Sc2Ni2BiSb (#160)
functional: HSE06 hybrid DFT
calculated widest gap near the Fermi level: 0.328 eV
calculated gap between filled and empty levels: 0.328 eV

Ta2VSi2 (#127), substitutional Cr on the vanadium site, site fraction 1/6
functional: revTPSS
remark: doubtful
density of states within about 0.4 eV of the Fermi level: 0.603 states/eV per atom
spin polarisation near the Fermi level: 3.99 %
net spin moment of the cell: 3.133 μB
largest spin moment on one atom: 2.198 μB

Cd2Zn5Te7 (#160), neutral missing Te atom (site 2 of 7), 42-atom cell, chemical potentials of the pure elements
functional: SevenNet-l3i5+D3(BJ) (machine-learned potential)
formation energy: 2.96 eV

Li2BrI (#8), substitutional Se on the Br site (site 1 of 2), site fraction 1/12
functional: HSE06 hybrid DFT
calculated widest gap near the Fermi level: 3.389 eV
calculated gap between filled and empty levels: 1.656 eV
net spin moment of the cell: 1 μB
largest spin moment on one atom: 0.575 μB

LuLi5 (C2/m)
functional: PET-OMAD-S (machine-learned potential)
shear modulus (Hill average): 6.93 GPa
Young's modulus (Hill average): 18.32 GPa
highest zone-centre vibration of the computed cell: 327.6 cm⁻¹
Poisson's ratio (Hill average): 0.323
longitudinal speed of sound in a polycrystal: 3.123 km/s
transverse speed of sound in a polycrystal: 1.597 km/s

MgMoF6 (#12)
functional: HSE06+D3
largest spin moment on one atom: 1.746 μB

FePdP (P4/nmm), (100) surface, 9.0 Å film
functional: PBEsol+DMFT
largest lasting moment of a d shell in the paramagnet: 1.726 μB
largest instantaneous moment of a d shell: 2.268 μB
mass enhancement of the quasiparticles: 2.883

Pt2AsN3 (P21)
functional: PET-OMAD-S (machine-learned potential)
volume: 11.7 Å³/atom